The band of the C-C stretch of CH3 bonded to C (mixed with the rock of CH3 bonded to C; the lower in wavenumber of 2 such; 4 modes per cell) at the reacting site after the step O-H* + Hf(NEt2)4 → O-Hf(NEt2)3* + HNEt2 on α-cristobalite SiO2(101) surface with 4.9 single silanol groups per nm² (slab model with a cell area of 1.6 nm²) was studied in r²SCAN+rVV10 (remark: not checked against measurements; the product may have lower forms), where its infrared intensity (per cell, field normal to the surface) equals 5.1 km/mol.
Within rev-vdW-DF2, the band of the torsion of OH bonded to Si (one mode per cell) at the reacting site after the step O-H* + Hf(NMe2)4 → O-Hf(NMe2)3* + HNMe2 on 4H-SiC(0001) with 1 ML of OH atop the surface Si atoms (slab model with a cell area of 1.0 nm²) (remark: not checked against measurements; an idealized termination; the product may have lower forms) is found to have an infrared intensity (per cell, field normal to the surface) of 20 km/mol.
The band of the symmetric C-H stretch of CH3 bonded to Ga (2 modes per cell) at the reacting site after the step GaMe3 → GaMe2* + Me* on Ir(111) with no preadsorbed species (slab model with a cell area of 1.0 nm²) was studied in DFT (PBEsol) (remark: not checked against measurements; the product may have lower forms), where its infrared intensity (per cell, field normal to the surface) equals 5.0 km/mol.
The band of the rock of CH3 bonded to N (the 2nd highest in wavenumber of 3 such; one mode per cell) at the reacting site after the step SiMe3(NMe2) → SiMe3* + NMe2* on Rh(111) with no preadsorbed species (slab model with a cell area of 1.0 nm²) was studied in r²SCAN+rVV10 (remark: not checked against measurements; the product may have lower forms), where its infrared intensity (per cell, field normal to the surface) equals 0.0 km/mol.